Computed values

[r²SCAN+rVV10] α-cristobalite SiO2(101) slab bearing 4.9 single silanols (≡Si-OH) per square nanometer of surface, gain peak (mostly the C-C stretch of CH bonded to two C and Hf) in the infrared difference spectrum (after less before, reacting groups only, field normal to the surface, 20 cm-1 line width) of the step O-Hf(C5H5)2Cl* + H2O → O-Hf(C5H5)2(OH)* + HCl (earlier: HfCp2Cl2 binds at O-H and loses Cl as HCl), 1.6 nm² cell (remark: such values missed their lab check in r2SCAN+rVV10; the product may have lower forms): harmonic normal-mode frequency = 1153 1/cm